DFT results

- monoclinic P21/c Hf0.5Zr0.5O2 with 6.25% cation-site Y doping and 1.56% of O sites vacant for charge compensation, epitaxially strained to the (001) plane of the polar phase at 0% biaxial strain, in its own lowest-energy orientation, single Hf15Zr15Y2O63 SQS: r2SCAN+rVV10 mean Bader charge of Y 2.24 e, mean Bader charge of Hf 2.72 e, mean Bader charge of Zr 2.68 e, mean Bader charge of O -1.35 e